First-principles data

underdense amorphous InGaZnO₄ of density 5.24 g/cm³, Ga atom (neighbours O at 1.81, 1.83, 1.84 and 1.90 Å; nearest metal Zn at 2.74 Å), pristine structure from quench run 4
functional: HSE06 ΔSCF on r2SCAN geometries
remark: not checked against measurements; a learned potential made the glass
Ga 2p BE shift vs. mean Ga BE of the defect-free film: -0.35 eV

amorphous SiO₂ surface bearing 4.1 OH groups per nm², reaction Mo(CO)6 → Mo(CO)5* + CO at a full inhibitor layer of trimethoxy(propyl)silane (bound by Si(nPr)(OMe)3 + H* → SiC5H13O2* + CH4O; 2.8 per nm²), less one molecule per cell,, A = 1.45 nm², P = 10 Pa
functional: transition-state theory on ωB97M-V//r2SCAN+rVV10
remark: not checked against measurements; one patch of a glass that a learned potential made; the slab has a lower form; with estimated vibrations
Arrhenius activation energy of the reaction from the adsorbed state at 250 °C: 1.14 eV
decadic logarithm of the rate coefficient in s⁻¹ for reaction out of the adsorbed state at 250 °C: 0.7
lg(k_rev/s⁻¹), T = 250 °C: 7.1
decadic logarithm of the reaction probability per incident molecule at 250 °C: -9.4

amorphous HfO₂ surface bearing 6.7 OH groups per nm², reaction O-H* + HfCp(NMe2)3 → O-Hf(C5H5)(NMe2)2* + HNMe2 (HfCp(NMe2)3 = (cyclopentadienyl)tris(dimethylamido)hafnium) at a full inhibitor layer of 1,3-dimethylimidazol-2-ylidene (bound by IMe + H* → C5H9N2*; 0.8 per nm²), A = 1.19 nm², P = 10 Pa
functional: transition-state theory on optB88-vdW//r2SCAN+rVV10
remark: not checked against measurements; from a constrained structure, not a true saddle; one patch of a glass that a learned potential made; the rate leaves out the wait in a deeper state, so may be far too fast; the top may be a constrained point on the way into the layer; with estimated vibrations
common logarithm of the net per-site reaction rate in s⁻¹ at 150 °C, competition from other reactions ignored: 4.0
common logarithm of the net per-site reaction rate in s⁻¹ at 250 °C, competition from other reactions ignored: 2.3
common logarithm of the net per-site reaction rate in s⁻¹ at 350 °C, competition from other reactions ignored: 0.8

2-atom Ru cluster on the clean buckled-dimer Si(100)-p(2×2) surface, most stable structure found, including reactions with the surface
functional: r2SCAN+rVV10
remark: it reacts with the surface, and a lower structure may well be missing
shortest Ru-Ru distance in the cluster: 2.99 Å
distance to the nearest surface Si atom: 2.28 Å
sum of the Hirshfeld spin moments of the cluster atoms: 0.0 μB
binding energy of the cluster to the surface, relative to the free cluster in the same frozen geometry (positive if bound): 10.00 eV

wet-chemical scission of the aluminum silicate model compound Al(OH)₂(H₂O)–OSi(OH)₃ at its Al–O linkage by HF combined with H₃O⁺ in aqueous medium, microsolvated by 3 additional H2O, c(preassociated etchant) = 1 mol/L, entering ligand first adds to the metal center
functional: ωB97M-V/SMD//B3LYP-D4
remark: this method missed its lab check; includes the metal's uptake of water; the metal may hold too few waters; forms with a further bridge, which can be much lower, were left out
E_el(reactant complex) − E_el(separated reactants): -106.3 kJ/mol
ΔE_elec of TS1 (Al–F formation, H transfer) vs. separated reactants: -88.4 kJ/mol
electronic energy change from the separated reactants to the first intermediate (metal bearing a new group other than water, bond still intact): -188.9 kJ/mol
TS2 electronic energy (2 × H transfer, vs. free reactants): -135.0 kJ/mol
IM2 electronic energy vs. isolated reactants (non-water ligand added to metal, target bond unbroken): -152.0 kJ/mol
ΔE_el of the Al–O bond-breaking transition state TS3 vs. separated reactants: -113.9 kJ/mol

ruthenium, diffusion of the Pt_Ru-V_Ru complex, path: the lowest for long-range travel within one plane
functional: r²SCAN
remark: a rival form or path lies close; the same calculation in PBEsol missed its lab check
lowest eigenvalue of the saddle-point elastic dipole tensor relative to the orientation-averaged ground state (positive for lattice expansion): 1.7 eV
middle principal value of the elastic dipole difference between the transition state and the orientational average of the ground state, positive for expansion: 6.3 eV
max. principal value of the migration dipole tensor, transition state minus orientational average of the ground state (> 0 for expansion): 10.3 eV

bare Mo(110), reaction [C5H7O2]* + Ru(EtCp)2 → EtCp* + [C5H7O2]Ru(EtCp)* (Ru(EtCp)2 = bis(ethylcyclopentadienyl)ruthenium) at a full inhibitor layer of acetylacetone (enol) (bound by Hacac → C5H7O2* + ½ H2; 3.3 per nm²), less one molecule per cell,, 1.54 nm² cell
functional: optB88-vdW//r2SCAN+rVV10
remark: not checked against measurements; from a constrained structure, not a true saddle; the reference layer relaxed to a lower form
energy of the transition state with respect to the separated reactants: 4.10 eV
activation barrier from the adsorbed state: 5.08 eV

beta-silicon nitride, P_Si-C_N, charge 0, C1 symmetry, local vibrational mode: the 2nd highest of 2, mostly of atoms other than the defect's P and C, in a phonon gap
functional: PBEsol at r2SCAN's lattice
remark: its lab check passed, but had no case like this
vibrational frequency in the harmonic approximation: 823 cm⁻¹